monoclinic Co$_2$Ru$_4$Ni$_6$Cu$_3$ in C2/m | PBEsol | shortest Co–neighbor distance in the first coordination shell 2.491 angstrom | distance from Co to its farthest first-shell neighbor 2.576 angstrom
monoclinic Nb$_2$NiAs in P2$_1$/m | HSE06 | incompressibility 216 GPa